trigonal PdAuNiSn2 [P3m1] | MACE-MPA-0 (machine-learned potential) | elastic modulus C44: 21.82 GPa | ν (Hill average): 0.377 | speed of sound (longitudinal, polycrystalline): 3.662 km/s | v_t (polycrystal): 1.625 km/s | Debye temperature derived from elastic moduli: 205.7 K
tetragonal YScInN3 [P4/nmm] | PET-OMAD-S+D3(BJ) (machine-learned potential) | elastic modulus C44: 111.7 GPa | ν (Hill average): 0.232 | speed of sound (longitudinal, polycrystalline): 7.329 km/s | v_t (polycrystal): 4.330 km/s | Debye temperature derived from elastic moduli: 616.3 K
Ga8Se5S3 [P3m1] | SevenNet-0+D3(BJ) (machine-learned potential) | elastic modulus C44: 7.08 GPa | ν (Hill average): 0.279
trigonal CsNa5Bi2 [P3m1] | DFT (LDA) | elastic modulus C44: 5.50 GPa | ν (Hill average): 0.276 | speed of sound (longitudinal, polycrystalline): 2.594 km/s | v_t (polycrystal): 1.443 km/s | Debye temperature derived from elastic moduli: 147.6 K
MoRh4 [I4/m] | SevenNet-l3i5 (machine-learned potential) | elastic modulus C44: 131.2 GPa | ν (Hill average): 0.354 | speed of sound (longitudinal, polycrystalline): 5.611 km/s | v_t (polycrystal): 2.666 km/s | Debye temperature derived from elastic moduli: 365.8 K
Ca2HFBr2 [P-4m2] | rVV10 | elastic modulus C44: 20.54 GPa | ν (Hill average): 0.236 | speed of sound (longitudinal, polycrystalline): 4.034 km/s | v_t (polycrystal): 2.372 km/s | Debye temperature derived from elastic moduli: 288.3 K
rhombohedral Hf2CS [R3m] | PET-OMAD-S (machine-learned potential) | elastic modulus C44: 133.7 GPa | ν (Hill average): 0.225
tetragonal RbAuS2 [P4/mbm] | DFT (LDA) | elastic modulus C44: 16.44 GPa | ν (Hill average): 0.294 | speed of sound (longitudinal, polycrystalline): 3.150 km/s | v_t (polycrystal): 1.702 km/s | Debye temperature derived from elastic moduli: 195.1 K
trigonal RbNaPb2As2 [P3m1] | MACE-MPA-0 (machine-learned potential) | elastic modulus C44: 10.57 GPa | ν (Hill average): 0.302 | speed of sound (longitudinal, polycrystalline): 2.509 km/s | v_t (polycrystal): 1.337 km/s | Debye temperature derived from elastic moduli: 138.0 K
tetragonal Pd4P [I4_1/a] | MACE-MPA-0 (machine-learned potential) | elastic modulus C44: 38.26 GPa | ν (Hill average): 0.386 | speed of sound (longitudinal, polycrystalline): 4.378 km/s | v_t (polycrystal): 1.889 km/s | Debye temperature derived from elastic moduli: 256.5 K; vs expt.: Pd4P (amorphous): Poisson's ratio 0.416, longitudinal speed of sound 4.3 km/s (ultrasonic), transverse speed of sound 1.63 km/s (ultrasonic)
ZrNbCN [P3m1] | PET-OMat-S (machine-learned potential) | elastic modulus C44: 91.13 GPa | ν (Hill average): 0.278
rhombohedral NaLiPbGeCl6 [R3] | PET-OMAD-S (machine-learned potential) | elastic modulus C44: 7.67 GPa | highest Gamma-point phonon wavenumber of the calculated cell: 258.0 cm⁻¹ | enthalpy of mixing ΔH_mix from the R3 end members Li2PbGeCl6 and Na2PbGeCl6: 5.991 meV/atom | ν (Hill average): 0.305 | speed of sound (longitudinal, polycrystalline): 2.556 km/s | v_t (polycrystal): 1.353 km/s
TaPt [P4/mmm] | MACE-MPA-0 (machine-learned potential) | elastic modulus C44: 134.1 GPa | ν (Hill average): 0.320 | speed of sound (longitudinal, polycrystalline): 4.653 km/s | v_t (polycrystal): 2.396 km/s | Debye temperature derived from elastic moduli: 314.6 K
Hf6AlN [R-3] | PET-OMAD-S (machine-learned potential) | elastic modulus C44: 46.28 GPa | ν (Hill average): 0.325 | speed of sound (longitudinal, polycrystalline): 3.848 km/s | v_t (polycrystal): 1.961 km/s | Debye temperature derived from elastic moduli: 246.3 K
SrLaIn [P63/mmc] | DFT-PBEsol | elastic modulus C44: 23.90 GPa | ν (Hill average): 0.225 | speed of sound (longitudinal, polycrystalline): 3.474 km/s | v_t (polycrystal): 2.071 km/s | Debye temperature derived from elastic moduli: 212.9 K
tetragonal Nb3Ag2 [I4/mmm] | PET-MAD-S 1.6 (machine-learned potential) | elastic modulus C44: 46.51 GPa | ν (Hill average): 0.368 | speed of sound (longitudinal, polycrystalline): 4.568 km/s | v_t (polycrystal): 2.089 km/s | Debye temperature derived from elastic moduli: 268.9 K
tetragonal CaRhAsF [P4/nmm] | PET-MAD-S 1.6 (machine-learned potential) | elastic modulus C44: 39.71 GPa | ν (Hill average): 0.275 | speed of sound (longitudinal, polycrystalline): 4.751 km/s | v_t (polycrystal): 2.649 km/s | Debye temperature derived from elastic moduli: 344.7 K
YAgOSe [R-3m] | SevenNet-l3i5 (machine-learned potential) | elastic modulus C44: 40.54 GPa | ν (Hill average): 0.343 | speed of sound (longitudinal, polycrystalline): 4.394 km/s | v_t (polycrystal): 2.149 km/s | Debye temperature derived from elastic moduli: 268.6 K
tetragonal ScNi2Ge3 [I4/mmm] | PET-OMat-S (machine-learned potential) | elastic modulus C44: 44.99 GPa | ν (Hill average): 0.324 | speed of sound (longitudinal, polycrystalline): 5.122 km/s | v_t (polycrystal): 2.614 km/s | Debye temperature derived from elastic moduli: 347.2 K
chalcopyrite ZnSnAs2 [I-42d] | MACE-MPA-0 (machine-learned potential) | elastic modulus C44: 33.55 GPa | ν (Hill average): 0.317 | speed of sound (longitudinal, polycrystalline): 4.189 km/s | v_t (polycrystal): 2.168 km/s | Debye temperature derived from elastic moduli: 243.2 K; vs expt.: transverse speed of sound 2.49 km/s, Debye temperature 271 K (from data near 4 K, thermal conductivity)
trigonal PbMn2O6 [P-31m] | CHGNet 0.3.0 (machine-learned potential) (remark: not the ground state) | elastic modulus C44: 50.07 GPa | ν (Hill average): 0.329 | speed of sound (longitudinal, polycrystalline): 5.325 km/s | v_t (polycrystal): 2.687 km/s | Debye temperature derived from elastic moduli: 398.4 K
tetragonal WRu3 [I4/mmm] | MACE-MPA-0 (machine-learned potential) | elastic modulus C44: 196.3 GPa | ν (Hill average): 0.277 | speed of sound (longitudinal, polycrystalline): 6.200 km/s | v_t (polycrystal): 3.441 km/s | Debye temperature derived from elastic moduli: 467.3 K
rhombohedral RbK3In4Sb4H4 [R3m] | PET-OMat-S (machine-learned potential) | elastic modulus C44: 5.52 GPa | highest Gamma-point phonon wavenumber of the calculated cell: 1355 cm⁻¹ | enthalpy of mixing ΔH_mix from the R3m end members KInSbH and RbInSbH: 0.259 meV/atom | ν (Hill average): 0.287 | speed of sound (longitudinal, polycrystalline): 2.928 km/s | v_t (polycrystal): 1.600 km/s
tetragonal SrPdSb [I4_1md] | SevenNet-l3i5 (machine-learned potential) | elastic modulus C44: 13.34 GPa | ν (Hill average): 0.388 | speed of sound (longitudinal, polycrystalline): 3.533 km/s | v_t (polycrystal): 1.514 km/s | Debye temperature derived from elastic moduli: 168.7 K
TlAlSe2 [I4/mcm] | PBEsol+D3 | elastic modulus C44: 18.45 GPa | ν (Hill average): 0.275 | speed of sound (longitudinal, polycrystalline): 3.132 km/s | v_t (polycrystal): 1.744 km/s | Debye temperature derived from elastic moduli: 197.6 K
TaRh5Ga4 [P4/mmm] | MACE-MPA-0 (machine-learned potential) | elastic modulus C44: 78.78 GPa | ν (Hill average): 0.348 | speed of sound (longitudinal, polycrystalline): 5.015 km/s | v_t (polycrystal): 2.419 km/s | Debye temperature derived from elastic moduli: 333.0 K
ScHfZn2 [P4/mmm] | SevenNet-l3i5 (machine-learned potential) | elastic modulus C44: 54.46 GPa | ν (Hill average): 0.361 | speed of sound (longitudinal, polycrystalline): 4.104 km/s | v_t (polycrystal): 1.915 km/s | Debye temperature derived from elastic moduli: 243.3 K
rhombohedral AgAl7 [R-3m] | MACE-MPA-0 (machine-learned potential) | elastic modulus C44: 27.75 GPa | ν (Hill average): 0.353 | speed of sound (longitudinal, polycrystalline): 5.727 km/s | v_t (polycrystal): 2.732 km/s | Debye temperature derived from elastic moduli: 358.7 K
tetragonal Ag3Cu4 [I4/mmm] | EAM (force field) | elastic modulus C44: 61.10 GPa | ν (Hill average): 0.373 | speed of sound (longitudinal, polycrystalline): 4.226 km/s | v_t (polycrystal): 1.899 km/s | Debye temperature derived from elastic moduli: 264.4 K
tetragonal Zn2SSe [I-42d] | DFT-PBEsol | elastic modulus C44: 43.85 GPa | ν (Hill average): 0.308 | speed of sound (longitudinal, polycrystalline): 4.850 km/s | v_t (polycrystal): 2.553 km/s | Debye temperature derived from elastic moduli: 309.2 K
rhombohedral Ga13C2 [R-3m] | PET-OMat-S (machine-learned potential) | elastic modulus C44: 31.31 GPa | ν (Hill average): 0.255 | speed of sound (longitudinal, polycrystalline): 4.546 km/s | v_t (polycrystal): 2.607 km/s | Debye temperature derived from elastic moduli: 315.1 K
rhombohedral Hf3ZrSe8 [R-3m] | rev-vdW-DF2 | elastic modulus C44: 3.65 GPa | enthalpy of mixing ΔH_mix from the R-3m end members ZrSe2 and HfSe2: 0.451 meV/atom | ν (Hill average): 0.286